With HSE06 on r²SCAN geometries, we obtain for an O atom (bonded to 2 In and 2 Zn at 1.92 to 2.21 Å) in non-crystalline InGaZnO4 formed by cooling at 3 kelvin per picosecond (quenched structure 6, no defects) (remark: such values missed their lab check; a learned potential made the glass) a C_Q(¹⁷O) of 2.39 MHz. Calculations on an N atom (in C6H18N3Ti; bonded to 2 C and Ti, and to Ir of the surface; one of 2 alike) of the adsorbed product of the step Ti(NMe2)4 → Ti(NMe2)3* + NMe2* on bare Ir(111) (coverage 0.98 per nm²) with RPBE ΔSCF on r²SCAN+rVV10 geometries (remark: its lab check passed, but had no case like this; the product may have lower forms) yield a N 1s binding energy (referenced to the Fermi level, calibrated to one measured line) of 398.61 eV. Calculations on a defect pair of a Hf-on-Al substitution and the N vacancy (Hf_Al–V_N) in aluminum nitride (AlN) (total magnetization (μB): 1 for q = -1, 0 for q = -2) with DD-r²SCAN (remark: such values missed their lab check) yield a classical (Franck-Condon) emission energy for radiative electron capture at charge -1 of 0.52 eV, an optical ionization energy (vertical) for electron detrapping from charge -2 of 1.86 eV, a vertical emission energy for radiative capture of a hole by the defect in charge state -2 of 4.79 eV and a vertical photoionisation energy for hole release from charge state -1 of 6.13 eV. With HSE06, we obtain for a defect pair of a Mg-on-Si substitution and interstitial Na (Mg_Si–Na_i) in α-quartz silica (charge 0, spin 1/2, about C1 symmetry, nucleus: Na with 6 O at 2.19 to 2.46 Å, part of the defect, 2.46 Å from the atom with the most spin) (remark: the isotropic part lacks core polarization) a ²³Na isotropic hyperfine coupling constant of -2.67 MHz and a b(²³Na) [A∥ = a + 2b] of 0.62 MHz. Calculations on an O atom (bonded to 1 In and 3 Zn at 1.95 to 2.13 Å) in a-InZnO (In:Zn = 1:3) (quenched structure 6, no defects) with r2SCAN (remark: such values missed their lab check; a learned potential made the glass) yield a C_Q(¹⁷O) of -1.82 MHz and an asymmetry parameter η of the electric field gradient tensor of 0.28. With HSE06 ΔSCF on r²SCAN geometries, we obtain for a defect pair of a C-on-O substitution and a Nb-on-Zr substitution (C_O–Nb_Zr) in monoclinic zirconia (charge +3, on the O site with 3 Zr at 2.05 to 2.16 Å, atom: O with 1 C at 1.49 Å, 1 Nb at 2.13 Å and 2 Zr at 2.36 to 2.51 Å, 1.5 Å from the defect) (remark: such values missed their lab check) an oxygen 1s core-electron binding energy minus its value at the same site in the defect-free lattice of 2.31 eV and an O 1s binding energy minus its site-averaged value in the defect-free lattice of 2.06 eV. With transition-state theory on HSE06-D3(BJ)//r²SCAN+rVV10, we obtain for the etch step (*N)Si(OH)3 + H2O(g) → *NH + Si(OH)4(g) (H2O breaking the last Si-N back bond; once the site has reacted with 2 H2O; the site also has a dative bond to *NH2) on β-Si3N4(10-10) with a mixed termination of 4.5 NH2 nm⁻² and 4.5 NH nm⁻² (1.32 nm² supercell) (remark: r2SCAN+rVV10 missed its lab check on barriers; a barrierless path may exist; a higher saddle may lie on the way; a lower path may exist) a decadic logarithm of the barrier-crossing frequency per vacant site in s⁻¹ from the gas at 1 Torr and 250 °C of -3.3, a decadic logarithm of the barrier-crossing frequency per vacant site in s⁻¹ from the gas at 1 Torr and 600 °C of -1.1, a log base 10 of the per-second reaction rate constant of the adsorbed species at 25 °C of -7.8, a log base 10 of the per-second reaction rate constant of the adsorbed species at 250 °C of 0.8 and a log base 10 of the per-second reaction rate constant of the adsorbed species at 600 °C of 5.4. With G0W0@ωB97X-D3(BJ)//ωB97X-D3(BJ), we obtain for gaseous BCl2(SMe) (name: dichloro(methanethiolato)borane) a negative of the energy of occupied level 1 relative to vacuum, counted from the highest, degenerate levels grouped of 10.1 eV, a negative of the energy of occupied level 2 relative to vacuum, counted from the highest, degenerate levels grouped of 11.6 eV, a negative of the energy of occupied level 3 relative to vacuum, counted from the highest, degenerate levels grouped of 12.1 eV, a negative of the energy of occupied level 4 relative to vacuum, counted from the highest, degenerate levels grouped of 12.6 eV, a negative of the energy of occupied level 5 relative to vacuum, counted from the highest, degenerate levels grouped of 13.5 eV and a negative of the energy of occupied level 6 relative to vacuum, counted from the highest, degenerate levels grouped of 14.0 eV. Calculations on B2H6 bound to hydroxylated monoclinic HfO2(001), areal density of bridging OH 7.6/nm² (undissociated, 0.95 molecules/nm²) with r²SCAN+rVV10 (remark: at best metastable, as a reacted form is lower in r2SCAN+rVV10) yield a Q_Bader(adsorbate), net of 0.01 e and an adsorption-induced change in vacuum level, ΔE_vac of -0.17 eV. With r2SCAN, we obtain for an O atom (bonded to 1 In, 1 Ga and 1 Zn; to 1 In, 2 Ga and 1 Zn without the defect; 2.37 Å from the defect) at an O vacancy (charge +2; the missing O was bonded to 2 In, 1 Ga and 1 Zn; nearest metals Zn at 2.2 Å, Ga at 2.3 Å, In at 2.5 Å, In at 2.5 Å and Ga at 3.2 Å) in non-crystalline In–Ga–Zn oxide with [In]:[Ga]:[Zn] = 4:1:1 (remark: not checked against measurements; a learned potential made the glass; includes a lasting rearrangement of the glass; without the cell's charged background, about 0.2 eV higher per unit of positive charge; with the core hole its sign may differ) an initial-state O 1s binding energy relative to the average for oxygen in the defect-free film of 0.24 eV and an initial-state contribution to the O 1s binding energy shift, referenced to the same atom with no defect present of -0.28 eV. Calculations on the reaction CH3N(CH3)CH2CH2N(CH2)CH2* → CH3N(CH3)CH2CH2NCH2* + CH2* on Co/Si-terminated CoSi2(110) with RPBE//rev-vdW-DF2 yield a forward barrier E_a,fwd, referenced to the adsorbed reactant of 0.56 eV. With HSE06-D3(BJ)//r²SCAN+rVV10, we obtain for the etch step *AlF2 + HF(g) → *AlF2-F + H (on 1 O), where F is shared with Al (HF splitting its H-F bond; once the site has reacted with 2 HF) on Al2O3 (amorphous, clean surface) (at a site with one Al that starts bonded to F at 1.67, F at 1.75, O at 1.87, O at 1.89 and O at 1.94 Å, 1.11 nm² cell) (remark: not checked against measurements; a barrierless path may exist; a higher saddle may lie on the way; one patch of a glass that a learned potential made; other bonds change too; the molecule first splits at other atoms; the product isn't quite the equation's; the saddle covers only a later part of the step; the saddle covers only part of the step) an E_a (reverse) of 0.18 eV. With r²SCAN+rVV10, we obtain for InMe3 adsorbed on bare Au(111) (coverage 0.86 per nm², reacted: split into InC2H6 (on Au) and CH3 (on Au), 1 In-C bond opened) (remark: this method missed its lab check; the real surface's reconstruction is left out; other products may be lower) an energy change on reactive adsorption of the gas-phase molecule (negative if exothermic) of -1.59 eV. Calculations on Au on Ge's site in diamond-cubic Ge (Fd-3m) (at the measured lattice, charge -2, spin 1/2, about Cs symmetry, nucleus: Ge with 4 Ge at 2.43 to 2.46 Å, 6.12 Å from the atom with the most spin) with PBEsol on HSE06 geometries (remark: not a gapped ground state in this method; sensitive to the k-mesh; the isotropic part lacks core polarization) yield an isotropic component of the germanium-73 hyperfine tensor of -6.93 MHz and a ⁷³Ge axial hyperfine parameter b (defined by A∥ = a + 2b) of -0.72 MHz. With HSE06, we obtain for a defect pair of an In-on-Ga substitution and a Mn-on-Ga substitution (In_Ga–Mn_Ga) in gallium nitride (GaN) (charge -1, spin 5/2, about Cs symmetry, nucleus: Ga with 4 N at 1.91 to 1.96 Å, 3.23 Å from the atom with the most spin, mean of 2 alike) (remark: the isotropic part lacks core polarization) an A_iso(⁶⁹Ga) of 8.89 MHz and a dipolar hyperfine coupling T(⁶⁹Ga) (A∥ = A_iso + 2T) of 0.63 MHz. Calculations on polar orthorhombic Hf0.5Zr0.5O2 (space group 29) with cation-site Sr at 6.25% and compensating O vacancies on 3.12% of the O sublattice ((001) film, +2% biaxial strain, Hf15Zr15Sr2O62 SQS cell, single domain, axis 1 = long axis, axis 3 ∥ P (fluorite reference)) with r²SCAN+rVV10 (remark: not checked against measurements) yield an elastic stiffness coefficient c11 (Voigt notation) of 248 GPa, an elastic stiffness coefficient c22 (Voigt notation) of 326 GPa, an elastic stiffness coefficient c33 (Voigt notation) of 323 GPa, an elastic stiffness coefficient c23 (Voigt notation) of 97 GPa, an elastic stiffness coefficient c13 (Voigt notation) of 76 GPa and an elastic stiffness coefficient c12 (Voigt notation) of 74 GPa. With PBEsol, we obtain for layered hexagonal (held flat) AlN with Li on 4.17% of the cation sites and Ta on 4.17% of the cation sites (stress-free, one quasi-random Al44Li2Ta2N48 cell) (remark: the same calculation in HSE06 missed its lab check) a theoretical E_gap (counting any defect levels) of 1.83 eV. With harmonic transition-state theory on rev-vdW-DF2, we obtain for H2O* → OH* + H* on Ru(10-15) with 1.2 2,4-dimethylpentadienyl ligands per nm² preadsorbed (1.69 nm² cell, dmpd: 2,4-dimethylpentadienyl) (remark: this method missed its lab check on clean surfaces' barriers; any barrier to entering the layer is left out) a log10(reaction probability per collision from the gas) at 300 °C, site blocking by the layer ignored of -0.1. Calculations on a La-on-In substitution (La_In) in ordered In0.25Al0.75P (P-43m, no. 215) (atomically ordered alloy, each species in equilibrium with its pure elemental phase) with rev-vdW-DF2 with HSE06 band edges (remark: not checked against measurements) yield a formation energy ΔE_f with the Fermi level at the center of the bandgap of -0.12 eV and a lowest-formation-energy charge state at midgap of 0.00 e. With LAK on r²SCAN geometries, we obtain for an In atom (bonded to 5 O; to 6 O without the defect; 2.75 Å from the defect) at an O vacancy (charge +2; the missing O was bonded to 4 In; nearest metals In at 2.2 Å, In at 2.4 Å, In at 2.7 Å, In at 2.7 Å and In at 3.3 Å) in a-InGaO (In:Ga = 3:1) (remark: such values missed their lab check, which had only other elements; a learned potential made the glass; includes a lasting rearrangement of the glass) a C_Q(¹¹⁵In) of -301 MHz. Calculations on an O atom (bonded to 1 In, 1 Ga and 1 Zn; 3.28 Å from the defect) at an O vacancy holding one H (charge -1; as H on metal; the missing O was bonded to 1 In, 1 Ga and 2 Zn; nearest metals Zn at 1.9 Å, Zn at 2.0 Å, Ga at 2.0 Å, In at 2.2 Å and Zn at 2.8 Å) in non-crystalline In–Ga–Zn oxide with [In]:[Ga]:[Zn] = 1:3:6 with r2SCAN (remark: not checked against measurements; a learned potential made the glass; it may ionize in a larger cell; metals trap two of the electrons, and in HSE06 such forms are almost never as stable as charge +1; without the cell's charged background, about 0.2 eV higher per unit of positive charge; with the core hole its sign may differ) yield an initial-state O 1s binding energy relative to the average for oxygen in the defect-free film of -0.03 eV and an initial-state contribution to the O 1s binding energy shift, referenced to the same atom with no defect present of 0.01 eV. With RPBE//rev-vdW-DF2, we obtain for the reaction AlH(iPr-amd)* → AlH* + iPr-amd* on Al/Cu-terminated η2-CuAl(001) (axes b < c < a) (iPr-amd: N,N'-diisopropylacetamidinate) (remark: the barrier may be far too high, as the path may not begin at the reactant's lowest pose) a forward barrier E_a,fwd, referenced to the adsorbed reactant of 0.76 eV. With G0W0@ωB97X-D3(BJ)//ωB97X-D3(BJ), we obtain for gaseous In(tBu)3 (name: tris(tert-butyl)indium) (remark: not checked against measurements) a negative of the energy of occupied level 2 relative to vacuum, counted from the highest, degenerate levels grouped of 11.0 eV, a negative of the energy of occupied level 3 relative to vacuum, counted from the highest, degenerate levels grouped of 11.4 eV, a negative of the energy of occupied level 4 relative to vacuum, counted from the highest, degenerate levels grouped of 11.6 eV, a negative of the energy of occupied level 5 relative to vacuum, counted from the highest, degenerate levels grouped of 13.0 eV, a negative of the energy of occupied level 6 relative to vacuum, counted from the highest, degenerate levels grouped of 13.4 eV and a negative of the energy of occupied level 7 relative to vacuum, counted from the highest, degenerate levels grouped of 13.6 eV. Calculations on the reaction La-O + NH3 → La-NH2 + H-O of one molecule with one La-O bond in a-La2O3 (for a single typical 2.46 Å bond, target La 7-fold coordinated by O, leaving O 4-fold by La at 104°, 106° and 135° to the bond) with r²SCAN+rVV10 (remark: a learned potential made the glass) yield a theoretical HOMO–LUMO gap at Γ of the initial molecule-free cell of 3.71 eV and a theoretical zone-centre energy gap of the cell before the neighbouring molecule reacts of 3.69 eV.